Simulation summary

compound  symmetry  system  theory  result
mullite-type Al4Bi2O9  -  -  DFT-r2SCAN  optical dielectric constant calculated with r2SCAN 3.95
O6V3Y  C2/m, No. 12  -  r2SCANh  largest local moment 1.47 μ_B; spontaneous magnetization 0.00 T; min(E_non-FM) − E_FM -73 meV per magnetic atom
Ga2MgN4Sn  I-4, No. 82  -  DFT-r2SCAN  elastic shear modulus 85 GPa; E 218 GPa
BaK2O16P4V2  P-1, No. 2  element: O  r2SCAN+U  surface V_O formation energy 4.80 eV